Calculated properties

According to r²SCAN+rVV10, GeP (Fm-3m) has a theoretical density of 5.09 g/cm³, an energy relative to competing phases of 141 meV/atom, a cohesive energy (E_coh) of 3.68 eV atom⁻¹ and an electronic density of states at the Fermi level N(E_F) of 0.26 per eV per atom. As measured, GeP (tetragonal high-pressure phase (distorted NaCl), quenched, I4mm) has a density of 4.9 g/cm³ (X-ray density). At the r2SCAN level, Mg2InC (P21/m) shows a theoretical density of 3.63 g/cm³, an energy relative to competing phases of 52 meV/atom, a cohesive energy (E_coh) of 3.40 eV atom⁻¹ and an electronic density of states at the Fermi level N(E_F) of 0.31 per eV per atom. According to r²SCAN+rVV10, Na4AlNH4 (P3m1) has a theoretical density of 1.81 g/cm³, an energy relative to competing phases of 102 meV/atom and a cohesive energy (E_coh) of 2.72 eV atom⁻¹. At the r2SCAN level, B18MnTa8 (R-3m) shows a theoretical density of 11.52 g/cm³, an energy relative to competing phases of 60 meV/atom, a cohesive energy (E_coh) of 7.26 eV atom⁻¹ and an electronic density of states at the Fermi level N(E_F) of 0.25 per eV per atom. According to r²SCAN+rVV10, gray arsenic has a theoretical density of 5.70 g/cm³, an energy relative to competing phases of 0 meV/atom, a cohesive energy (E_coh) of 3.06 eV atom⁻¹ and an electronic density of states at the Fermi level N(E_F) of 0.08 per eV per atom. In experiments on it, the density is 5.727 g/cm³ (α, 293 K) and the cohesive energy is 302.5 kJ/mol. According to r²SCAN+rVV10, NaCl-type thorium monoarsenide has a theoretical density of 9.48 g/cm³, an energy relative to competing phases of -220 meV/atom, a cohesive energy (E_coh) of 6.31 eV atom⁻¹ and an electronic density of states at the Fermi level N(E_F) of 0.64 per eV per atom. At the r²SCAN+rVV10 level, CuS4SbTi (Pnma) shows a theoretical density of 4.29 g/cm³, an energy relative to competing phases of 19 meV/atom and a cohesive energy (E_coh) of 4.28 eV atom⁻¹. According to r²SCAN+rVV10, PbZr3O2 (C2/m) has a theoretical density of 8.45 g/cm³, an energy relative to competing phases of 53 meV/atom, a cohesive energy (E_coh) of 6.52 eV atom⁻¹ and an electronic density of states at the Fermi level N(E_F) of 0.19 per eV per atom. At the r2SCAN level, Ca4Ir3MgO14 (R-3m) shows a theoretical density of 6.09 g/cm³, a cohesive energy (E_coh) of 5.13 eV atom⁻¹ and an electronic density of states at the Fermi level N(E_F) of 0.395 per eV per atom. At the r2SCAN level, Mo3Ge2 (I4/mmm) shows a theoretical density of 9.41 g/cm³, an energy relative to competing phases of 121 meV/atom, a cohesive energy (E_coh) of 4.96 eV atom⁻¹ and an electronic density of states at the Fermi level N(E_F) of 0.44 per eV per atom. At the r²SCAN+U level, Mn2O3 (Pbcn) shows a theoretical density of 5.22 g/cm³ and an energy relative to competing phases of 68 meV/atom. In experiments on Mn2O3 (bixbyite, Ia-3), the density is 5.02 g/cm³ (mineral, cubic form stabilised by trace Fe). According to r2SCAN, PPt2 (P2_1) (spin-restricted) has a theoretical density of 14.35 g/cm³, a cohesive energy (E_coh) of 5.31 eV atom⁻¹ and an electronic density of states at the Fermi level N(E_F) of 0.291 per eV per atom. According to PBEsol, Mn11Nb4V3 (P-3m1) has a theoretical density of 8.36 g/cm³, an energy relative to competing phases of 89 meV/atom and an electronic density of states at the Fermi level N(E_F) of 1.84 per eV per atom. At the r2SCAN level, Co3NiPt4 (P4/mmm) shows a theoretical density of 15.81 g/cm³, an energy relative to competing phases of 1 meV/atom, a cohesive energy (E_coh) of 5.33 eV atom⁻¹ and an electronic density of states at the Fermi level N(E_F) of 0.93 per eV per atom. According to r2SCAN, CuPt2ScO6 (Cm) has a theoretical density of 8.85 g/cm³, an energy relative to competing phases of 28 meV/atom, a cohesive energy (E_coh) of 5.10 eV atom⁻¹ and an electronic density of states at the Fermi level N(E_F) of 0.14 per eV per atom. According to r²SCAN+rVV10, NiSc2Se5 (Cm) has a theoretical density of 5.25 g/cm³, an energy relative to competing phases of 65 meV/atom, a cohesive energy (E_coh) of 4.66 eV atom⁻¹ and an electronic density of states at the Fermi level N(E_F) of 0.25 per eV per atom. According to r2SCAN, Zr3O2 (Amm2) (no spin) has a theoretical density of 6.71 g/cm³, a cohesive energy (E_coh) of 6.87 eV atom⁻¹ and an electronic density of states at the Fermi level N(E_F) of 0.171 per eV per atom. At the r2SCAN level, Ga2Sn3Sr (P6_522) shows a theoretical density of 5.54 g/cm³, an energy relative to competing phases of 14 meV/atom and a cohesive energy (E_coh) of 3.21 eV atom⁻¹. At the r2SCAN level, Mg4N4Ta (P-1) shows a theoretical density of 5.21 g/cm³, an energy relative to competing phases of 57 meV/atom and a cohesive energy (E_coh) of 4.85 eV atom⁻¹. At the r2SCAN level, InK2O4Tl (R-3m) shows a theoretical density of 6.35 g/cm³, an energy relative to competing phases of 9 meV/atom and a cohesive energy (E_coh) of 3.67 eV atom⁻¹. According to r²SCAN+U, AcCoO3 (Pm-3m) has a theoretical density of 9.18 g/cm³ and an energy relative to competing phases of 5 meV/atom. According to r2SCAN, antifluorite dicalcium germanide has a theoretical density of 2.75 g/cm³, an energy relative to competing phases of -75 meV/atom and a cohesive energy (E_coh) of 3.41 eV atom⁻¹. According to r2SCAN, O10Y6 (C2/m) has a theoretical density of 5.41 g/cm³, an energy relative to competing phases of 58 meV/atom and a cohesive energy (E_coh) of 6.89 eV atom⁻¹. At the r2SCAN level, argutite (germanium dioxide) (spin-restricted) shows a theoretical density of 6.22 g/cm³ and a cohesive energy (E_coh) of 5.00 eV atom⁻¹. In experiments on GeO2 (tetragonal, P42/mnm), the cohesive energy is 4.9919 eV per atom (0 K). In experiments on GeO2 (α, tetragonal, P42/mnm), the density is 6.239 g/cm³ (293 K).